DFT results

According to r2SCAN+rVV10, CuCsPS4 in I4/mcm, no. 140 has a volume of 31.0 A^3/atom.